Compound  Space group  Case  Functional  Remark  Result
GeInS$_3$  C2/m, monoclinic  n-type carriers  HSE06 + SOC  -  maximum power factor per unit relaxation time (PF/τ) for Seebeck magnitudes ≥ 100 μV/K at 300 K 8.0 ×10¹⁰ W/(m K² s)
BaMo$_2$O$_{12}$P$_2$  P2$_1$/c, monoclinic  p-type conduction  r2SCAN + SOC  The holes are so heavy that they may hop rather than move in bands, which the calculation assumes  maximum PF/τ at 300 K 8.7 ×10¹⁰ W/(m K² s); maximum PF/τ at 600 K 10 ×10¹⁰ W/(m K² s); maximum PF/τ at 900 K 10 ×10¹⁰ W/(m K² s)
NaZr2(PO4)3  R-3c  electrons  HSE06 + SOC  The electrons are so heavy that they may hop rather than move in bands, which the calculation assumes  maximum PF/τ at 300 K 4.5 ×10¹⁰ W/(m K² s); maximum PF/τ at 600 K 5.0 ×10¹⁰ W/(m K² s); maximum PF/τ at 900 K 6.1 ×10¹⁰ W/(m K² s)
CaO$_6$Si$_2$Zn clinopyroxene  -  n-type carriers  r2SCAN + SOC  -  maximum PF/τ at 300 K 2.7 ×10¹⁰ W/(m K² s); maximum PF/τ at 600 K 7.5 ×10¹⁰ W/(m K² s); maximum PF/τ at 900 K 13 ×10¹⁰ W/(m K² s)